Simulation summary

With ωB97X-D3(BJ), we obtain for gaseous SiBr3 a dipole moment of 0.45 D.